monoclinic Al3Ga3P4As2 (space group Cm), 1/1 SL by MACE-MPA-0 (machine-learned potential) => S-wave velocity of the polycrystalline material 3.345 km/s, Debye temperature from elastic constants 397.9 K